| Formula | Functional | Base-10 logarithm of the telegraph noise in µV |
|---|---|---|
| threefold F in HfO2, 2.1 nm on 1.6 nm of SiO2 with a dipole of +0.25 V | HSE06 trap levels in a Markov noise model with charge-sheet steps | 1.95 |